{"formula": "Zr8N7", "sg": "C2/m, monoclinic", "xc": "r2SCAN", "Wulff shape elongation": 1, "flatness of the minimum-surface-energy crystal shape": 1.01, "percentage of total facet area from the dominant form in the equilibrium morphology [%]": 63, "average surface energy γ_avg of the Wulff particle [J/m^2]": 1.65, "E_f of a 5 nm nanoparticle [eV/atom]": -1.643, "equilibrium crystal shape (ECS) sphericity Ψ": 0.82}
{"formula": "ZnInAsTe", "sg": "Pmn2_1, orthorhombic", "xc": "r2SCAN+rVV10", "theoretical direct gap Eg^dir [eV]": 0.86}